DFT results

silicon-I, defect pair of substitutional B and a vacancy, charge 0, Cs symmetry, atom: the defect's B, with 3 Si as neighbours | r2SCAN meta-GGA | highest single-atom vibrational wavenumber with all other atoms frozen 628 cm-1 | Einstein wavenumber along the intermediate principal axis (all other atoms fixed) 626 cm-1 | lowest principal Einstein frequency of the atom with the rest of the lattice held fixed 362 cm-1
amorphous indium gallium zinc oxide with an atomic ratio of In:Ga:Zn = 5:1:3, In atom (bonded to 5 O; 2.90 Å from the defect) at interstitial H (charge +1; as a hydroxyl; nearest metals Zn at 2.2 Å, Ga at 2.4 Å, In at 2.5 Å, In at 2.8 Å and In at 2.9 Å) | LAK on r2SCAN geometries (remark: such values missed their lab check, which had only other elements; a learned potential made the glass) | C_Q (e²qQ/h) of ¹¹⁵In 204 MHz
gaseous gallium monochloride (GaCl), Cl atom (bonded to Ga), isolated molecule | PBEsol ΔSCF on r2SCAN+rVV10 geometries (remark: its lab check passed, but lacked some of these elements) | Cl 2p3/2 XPS binding energy on the vacuum scale with single-line experimental calibration 205.03 eV | EB(Cl 2p3/2) − EB(Cl 2p3/2, Cl bonded to H in HCl gas) -2.36 eV
Ta in place of Hf paired with N in place of O at the 180° domain wall on (010) in polar orthorhombic (Pca21) HfO2, with the tetragonal pattern kept and the polar layers in register, charge 0, defect at (0, 0, 0) and (0.25, -0.25, 0.25) of the non-polar parent's cell, 3-fold O site, one defect per 53 Å² of wall, wall moving with oxygen staying in its cation tetrahedron | PBEsol on r2SCAN+rVV10 geometries (remark: not checked against measurements) | barrier to the wall stepping through the defect in the more favorable direction 0.047 eV | energy barrier for the domain wall to step through the defect in the harder direction 0.228 eV | highest overall energy barrier for domain-wall motion past the defect in the easier direction 0.335 eV | overall migration barrier of the domain wall past the defect in the harder direction 0.793 eV | energy barrier for moving the defect-free domain wall over the same wall area 0.234 eV
a-Al2O3/a-In3GaZn2O8 interface with a nearby oxygen vacancy, 6.7 Å into the amorphous In3GaZn2O8 from interface 2, total charge +2, reaction: H in the O vacancy + H on a nearby anion → the vacancy + H2 | r2SCAN + harmonic transition-state theory (remark: one path at one site in one model; the end differs between HSE06 and r2SCAN; only H's modes are counted; no tunnelling; not checked against measurements) | kr,H/kr,D at 125 °C 2.9 | kr,H/kr,D at 400 °C 2.2
3C-silicon carbide, As interstitial, in the lowest form on its migration path | DFT (PBEsol) (remark: a rival form or path lies close; not checked against measurements) | charge-state +1 relaxation volume, Fermi level pinned to the valence band edge 27.0 Å^3 | ΔV_rel (q = +1, EF = EC) 26.4 Å^3
two-atom system of uncharged F and As in free space, lowest electronic state found, positive if the As end is positive | scalar-relativistic r2SCAN | dipole moment with the atoms 1 Å apart -2.68 D | dipole moment with the atoms 1.1 Å apart -2.22 D | dipole moment with the atoms 1.2 Å apart -1.68 D | dipole moment with the atoms 1.3 Å apart -1.11 D | dipole moment with the atoms 1.4 Å apart -0.50 D | dipole moment with the atoms 1.5 Å apart 0.11 D
the gas-phase dissociative ionization e⁻ + Ni(O2CH) → Ni + O2CH⁺ (rearranged) + 2 e⁻ | B2GP-PLYP-D3(BJ)//ωB97X-D3(BJ) (remark: not checked against measurements) | 0 K thermochemical threshold energy 11.58 eV
Si2N2O on Si(001), Si atom (bonded to 1 O at 1.68 Å and 3 Si at 2.33 to 2.53 Å; 1.1 Å into the Si from the interface) in a stack | HSE06 ΔSCF (remark: atoms' shifts narrowly missed their lab check; one small model of the interface; the frozen core made Si's shifts 12% too large in test molecules) | Si 2p binding energy shift relative to the average inside the Si layer 1.22 eV
amorphous Al2O3 with 7.2 OH per nm², reaction benzaldehyde → benzaldehyde* (bound by its C and its O), 1.11 nm² cell | optB88-vdW//r2SCAN+rVV10 (remark: r2SCAN+rVV10 missed its lab check on barriers; one patch of a glass that a learned potential made; the slab has a lower form) | ΔE‡ (from the adsorbed state) 1.07 eV | ΔETS (vs. separated reactants) -0.24 eV
zinc-blende GaAs (F-43m), interstitial Ga, charge +1, atom: Ga with 4 Ga at 2.64 Å and 6 As at 2.88 Å, part of the defect | HSE06 ΔSCF on r2SCAN geometries (remark: such values missed their lab check, which had only other elements; one k-point can split like atoms by about 0.3 eV) | Ga 2p core-level binding energy shift from the defect-free crystal 0.10 eV
wet-etch step in which aqueous F⁻ breaks the Si-Cl bond of SiH(SiH3)2-Cl (a model cluster for silicon previously etched with a halogen), 3 further explicit waters, etchant at 1 mol/L, associative path | r2SCAN-D4/SMD//B3LYP-D4 (remark: this method missed its lab check; the change with temperature is unreliable; rough, as its top isn't a saddle) | lg(k/s⁻¹) per bond from Eyring theory at 80 °C and c(etchant) = 1 mol/L 6.7
Zr-doped wurtzite AlN with Zr on 6.25% of cation sites and charge-compensating vacancies on 2.08% of cation sites, stress-free, one quasi-random Al44Zr3N48 cell, lowest unconstrained path found for polarization reversal in 48 formula units | HSE06 on r2SCAN+rVV10 geometries (remark: not checked against measurements) | switching barrier Eb 76.9 meV per formula unit
CH2CH2I* dissociation to CH2CHI* + H* at the (111) surface of iridium | optB88-vdW//rev-vdW-DF2 (remark: the same calculation in rev-vdW-DF2 missed its lab check) | activation energy (Ea) relative to the adsorbed reactant state 1.27 eV
the aqueous oxidation of the Ge-Ge bond of GeH2(GeH3)-GeH3 (a cluster model of germanium) by H2O2 with F⁻, 3 further explicit waters, etchant at 1 mol/L, its parts already together, one-step oxidation | ωB97M-V/C-PCM//B3LYP-D4 (remark: this method missed its lab check) | free energy of the pre-reaction complex with respect to the isolated reactants at 25 °C 38.3 kJ mol⁻¹ | relative free energy of the product complex (PC) at 25 °C, with the sum of the isolated reactants set to zero -298.4 kJ mol⁻¹
fluorine-passivated β-Ga2O3(010) with 11.6 fluorine atoms per nm², reaction Ga* + 3 F* + 2 CH3OH(g) → Ga vacancy + GaF(OCH3)2(g) + 2 HF(g) at a top Ga atom (originally bonded to 3 F and 2 O), 1.37 nm² cell | r2SCAN+rVV10 (remark: this method missed its lab check on which materials etch; the surface is metastable, as it has a lower form) | overall reaction energy per removed atom 5.44 eV
free-standing (001) slab of monoclinic (P21/c) HfO2 with 2 cation layers, bare | r2SCAN on r2SCAN+rVV10 geometries (remark: not checked against measurements; it may have no barrier to the lower form; only metastable) | surface energy γ (mean of both faces) 2.0 J/m^2 | energy above the bulk monoclinic (P21/c) polymorph 1654.3 meV per cation | absolute vacuum-level difference between the two surfaces 0.03 eV
Sc-doped wurtzite GaN with Sc on 41.7% of cation sites, (0001) film at +2% biaxial strain, one quasi-random Ga28Sc20N48 cell | r2SCAN+rVV10 | volume/cation 25.20 Å^3 | ratio of lattice constants c/a 1.481 | internal parameter u averaged over the cell 0.4028 | σ∥ (mean in-plane stress, tensile positive) 4.5 GPa
RuF2(NH2)⁻(g) → RuF(NH2)⁻(g) + F(g) | ωB97M-V//ωB97X-D3(BJ) (remark: not checked against measurements) | dissociation energy D_0 4.38 eV
hydroxylated m-ZrO2(-111) at a bridging OH coverage of 4.5 nm⁻², surface Zr atom (bonded to 6 O; 1.4 Å below the adsorbate-free surface's top heavy atom) beside intact adsorbed acetic acid, coverage 0.75 per nm² | PBEsol ΔSCF on r2SCAN+rVV10 geometries (remark: its lab check passed, but had no case like this; at best metastable, as a reacted form is lower; a bond of the surface opens; less sure for a transition metal in a compound) | Zr 3d5/2 relative binding energy (substrate line set to zero) 0.29 eV
clean Cu(111), MoO2Cl2 adsorbed, 0.88 nm² cell | RPBE//r2SCAN+rVV10 (remark: not checked against measurements) | molecular E_ads, negative for exothermic adsorption 0.48 eV
PhSH adsorbed on α-cristobalite SiO2(101) with 4.9 single silanols per nm², coverage 0.61 per nm², intact | r2SCAN+rVV10 | shortest H-bond distance r(H···S), surface O-H donor 2.53 Å
Si3N4 with an overlayer of SiO2 (model 2), N atom (bonded to 1 H at 1.01 Å and 2 Si at 1.69 to 1.71 Å; 1.0 Å into the amorphous Si3N4 from the interface) in a stack | r2SCAN ΔSCF on HSE06 geometries (remark: atoms' shifts narrowly missed their lab check; one small model of the interface) | N 1s chemical shift from the average binding energy in the bulk-like region of the amorphous Si3N4 0.66 eV
TiN(100) (clean surface), reaction Mo(PhEt)2 → Mo(PhEt)* + PhEt* (Mo(PhEt)2 = bis(ethylbenzene)molybdenum) at a full inhibitor layer of 3-hexyne (bound by hexyne → C6H9* + ½ H2; 2.8 per nm²), less one molecule per cell,, 1.78 nm² cell | rev-vdW-DF2//r2SCAN+rVV10 (remark: not checked against measurements; a structure isn't fully relaxed; from a constrained structure, not a true saddle; the inhibitors move aside, over an unknown barrier) | ΔETS (vs. separated reactants) 0.97 eV | inhibitor-induced shift in transition-state energy (inhibited minus uninhibited surface, each at its best site) 0.76 eV